With r2SCAN meta-GGA, we obtain for As on O's site in Zn2SnO4 in P4122 (on the 8d site with 3 Zn + 1 Sn neighbours at a mean 2.04 Å) (remark: this charge state isn't settled) a Bader charge of the As atom (defect charge +1) of -0.08 e.